DFT results

MACE-MPA-0 (machine-learned potential) gives Mg9Zn2CdO12 [C2/m] an energy of formation of -2.44 eV per atom.
PBE+D2 predicts that Si4Ge3C [P-43m] has an energy of formation of 0.19 eV per atom.